Simulation summary

crystal & space group & case & method & result \\
\hline
CaLaCo4As4 & P4/mmm & - & PBEsol & formation energy -0.72 eV per atom \\
defect chalcopyrite HgIn₂Te₄ & - & Sb_Te center & the study of a defect (r2SCAN+rVV10, against HSE06's band edges) & defect's formation energy in mid-gap, under the growth that favours it 0.57 eV \\